At the r2SCAN level, the (10-10) facet of intermetallic HfIrIn (space group P-62m, #189) (8.8 Å thick layer) shows a density of states within about 0.2 eV of the Fermi level of 0.467 states/eV per atom.
At the r2SCAN level, a (10-10) film of CoPd (about 9 Å thick ({211} on the underlying cubic axes), with Cu for the outermost Pd) shows a density of states within about 0.2 eV of the Fermi level of 0.945 states/eV per atom, a spin polarisation near the Fermi level of -60.40 % and a largest spin moment on one atom of 2.087 μB.
According to r2SCAN, the hafnium platinum aluminum germanide Hf₃PtAl₃Ge₂ (space group P-62m, #189) has a density of states within about 0.2 eV of the Fermi level of 0.608 states/eV per atom.
According to PBEsol, a thin film exposing the (10-10) face of palladium gold antimonide PdAuSb₂ (about 15 Å thick, with tin in place of the outermost antimony) has a density of states within about 0.2 eV of the Fermi level of 0.436 states/eV per atom.
At the PBEsol level, intermetallic W₅Mo (space group C2/m, #12) shows a density of states within about 0.2 eV of the Fermi level of 0.490 states/eV per atom.
According to PBEsol, the (001) facet of intermetallic Ag₄Al₃ (space group C2/m, #12) (13.0 Å thick layer) has a density of states within about 0.2 eV of the Fermi level of 0.308 states/eV per atom.
At the HSEsol level, the (100) facet of intermetallic Mn₄FeNi₅ (space group C2/m, #12) (11.5 Å thick layer) shows a density of states within about 0.2 eV of the Fermi level of 0.152 states/eV per atom, a spin polarisation near the Fermi level of 76.60 % and a largest spin moment on one atom of 4.210 μB.
According to r2SCAN+SOC, the (100) facet of strontium ruthenium phosphide SrRuP (space group P4/nmm, #129) (4.0 Å thick layer) has a density of states within about 0.2 eV of the Fermi level of 0.815 states/eV per atom.